- K3Sr16Sm5SbAsS22 (P1), neutral S vacancy: r2SCAN+rVV10 (remark: 4f moments left out) vacancy-induced change in total magnetic moment 0.94 μ_B
- TaPd24Cu2Zn10Al11 (P-3m1): DFT-r2SCAN formation energy from the elements -0.69 eV/atom
- SrGeN$_{2}$ (P2$_{1}$2$_{1}$2$_{1}$): DFT-PBEsol volumetric mass density 5.53 g/cm^3
- Ni$_{3}$Al$_{4}$O$_{9}$ (C2/m): DFT-HSE06 computed minimum direct energy gap 5.05 eV
- Zr3InN (Pm-3m): DFT-r2SCAN formation energy from the elements -0.96 eV/atom
- AlNbTe2Br5 (C2/m): r2SCAN+rVV10 volume 33.2 Å^3/atom
- ordered W$_{0.5}$Mo$_{0.5}$O$_{3}$ (P2$_{1}$/c): r2SCAN+U+rVV10 volumetric mass density 6.36 g/cm^3, ΔE vs. competing phases 55 meV per atom
- NaHfTi$_{2}$Ta$_{4}$Bi$_{2}$ (P4/mmm): DFT-r2SCAN volumetric mass density 11.40 g/cm^3, ΔE vs. competing phases 72 meV per atom, cohesive energy per atom 5.44 eV/atom, density of states at the Fermi level 0.90 per eV per atom
- BaTa$_{10}$W$_{12}$As$_{4}$ (P4/mmm): r2SCAN+rVV10 magnetization M 0.00 μB/atom
- Sr16Ti6IrNbO32 (P1): r2SCANh magnetization M 0.00 μB/atom
- Al$_{3}$VO$_{6}$ (R32): r2SCAN+U formation energy from the elements -3.15 eV/atom
- CaCu$_{2}$O$_{4}$ (Pbcm): DFT-HSE06 magnetization M 0.00 μB/atom
- BaMg$_{4}$Te$_{5}$ (P2$_{1}$3): DFT-HSE06 computed band gap E$_{g}$ 3.06 eV
- Ag2GaBO4 (I-4): DFT-r2SCAN shear modulus G 34 GPa, Young's modulus E 94 GPa
- LiRuO$_{3}$ (C2/m): DFT-r2SCAN largest atom-resolved magnetic moment 1.43 μ_B, magnetisation μ$_{0M}$ 0.00 T, energy gain of the FM state over the most stable alternative spin configuration -143 meV per magnetic atom
- Gd$_{3}$Bi$_{2}$O$_{8}$ (Cm): DFT-r2SCAN elongation of the equilibrium crystal habit 1.06, Wulff shape flatness 1.18, average surface energy of the equilibrium crystal shape 0.60 J m-2, formation energy of a 5 nm nanoparticle -2.520 eV/atom, Wulff shape sphericity Ψ 0.91
- UNbB$_{2}$ (Cmcm): DFT-r2SCAN volumetric mass density 10.46 g/cm^3, ΔE vs. competing phases 297 meV per atom, cohesive energy per atom 6.45 eV/atom, density of states at the Fermi level 0.64 per eV per atom
- K$_{2}$PdSi$_{5}$S$_{12}$ (P4/n): DFT-r2SCAN volume 26.9 Å^3/atom
- chalcopyrite magnesium germanium arsenide: HSE06 with spin-orbit coupling computed band gap E$_{g}$ 1.45 eV
- BeCO$_{3}$ (beryllium carbonate) (I4$_{1}$/acd): DFT-HSE06 computed minimum direct energy gap 8.03 eV
- V9Mn8Fe2 (R-3m), (10-11) surface: DFT-r2SCAN surface energy σ 2.43 J m-2
- Be$_{2}$(BO$_{3}$)F (R$\bar{3}$c), neutral vacant oxygen site (Va$_\text{O}$): DFT-r2SCAN vacancy-induced change in total magnetic moment 0.00 μ_B
- RhBO3 (R-3c): DFT-HSE06 computed minimum direct energy gap 3.28 eV, volumetric mass density 6.03 g/cm^3, ΔE vs. competing phases -57 meV per atom
- TaNbC (P$\bar{3}$m1): DFT-r2SCAN formation energy from the elements -0.64 eV/atom